Task: estimate the DFT-r2SCAN result for a Si-for-In substitution paired with a Zn-for-Ga substitution (Si(In)–Zn(Ga)) in CuAu-I ordered InGaAs2 (space group P-4m2) (alternating In and Ga (001) planes (real alloy largely random), charge state 0) (remark: such values missed their lab check, which had only other elements; one k-point can split like atoms by about 0.3 eV).
Answer: mean initial-state In 3d binding energy shift of 2 atoms at 3.6 Å from the defect centre, relative to the pristine crystal 0.01 eV, mean initial-state Ga 2p binding energy shift of 2 atoms at 3.6 Å from the defect centre, relative to the pristine crystal 0.04 eV, Ga 2p XPS binding energy shift from the pristine host (initial-state approximation, one atom 4.6 Å away from the defect center) 0.12 eV, In 3d XPS binding energy shift from the pristine host (initial-state approximation, one atom 5.4 Å away from the defect center) 0.11 eV and mean initial-state Ga 2p binding energy shift of 2 atoms at 5.4 Å from the defect centre, relative to the pristine crystal 0.16 eV